First-principles data

With rev-vdW-DF2, we obtain for the step c-[CH2CH2CH2CHCHCH](ad) → chd(ad) + H(ad) on the (111) facet of Ni (chd: 1,3-cyclohexadiene) a C–H distance in the transition state, breaking bond of 1.46 Å, a ν‡ (magnitude of the imaginary frequency, fixed slab) of 831 1/cm, a Bader charge on the adsorbate in the transition state (net) of -0.27 e and a zero-point energy contribution to the forward activation barrier of -0.15 eV.